Simulation summary

With r2SCAN+rVV10 with HSE06 band edges, we obtain for SnO₂ (100)/SiO₂ (001) (P4₁2₁2) a valence-band edge of SnO₂ above that of SiO₂ of 0.09 eV and a conduction-band edge of SnO₂ above that of SiO₂ of -4.62 eV.

With r2SCAN+rVV10 with HSE06 band edges, we obtain for AlWO₄ (20-1)/WS₂ (0001) a valence-band edge of AlWO₄ above that of WS₂ of -1.62 eV and a conduction-band edge of AlWO₄ above that of WS₂ of -0.80 eV.

Calculations on Pb₂O₃ (10-1)/MgO (100) with r2SCAN+rVV10 with HSE06 band edges yield a valence-band edge of Pb₂O₃ above that of MgO of 0.14 eV and a conduction-band edge of Pb₂O₃ above that of MgO of -4.57 eV.

Calculations on Ba₃As₂O₈ (0001)/cubic ZrO₂ (111) with r2SCAN+rVV10 with HSE06 band edges yield a valence-band edge of Ba₃As₂O₈ above that of ZrO₂ of 2.15 eV and a conduction-band edge of Ba₃As₂O₈ above that of ZrO₂ of 3.42 eV.

With r2SCAN+rVV10 with HSE06 band edges, we obtain for SrZn₂As₂ (0001)/ZrS₂ (0001) a valence-band edge of SrZn₂As₂ above that of ZrS₂ of 1.46 eV and a conduction-band edge of SrZn₂As₂ above that of ZrS₂ of 0.88 eV.

Calculations on hexagonal MoS₂ (0001)/LaSF (001) with r2SCAN+rVV10 with HSE06 band edges yield a valence-band edge of MoS₂ above that of LaSF of 1.10 eV and a conduction-band edge of MoS₂ above that of LaSF of 0.20 eV.

With r2SCAN+rVV10 with HSE06 band edges, we obtain for PtS₂ (0001)/GaS (0001) a valence-band edge of PtS₂ above that of GaS of 0.28 eV and a conduction-band edge of PtS₂ above that of GaS of -0.80 eV.

Calculations on BeTe (110)/ZnSiAs₂ (110), fit 3 with r2SCAN+rVV10 with HSE06 band edges (remark: this method missed its lab check) yield a valence-band edge of BeTe above that of ZnSiAs₂ of -0.16 eV and a conduction-band edge of BeTe above that of ZnSiAs₂ of 0.53 eV.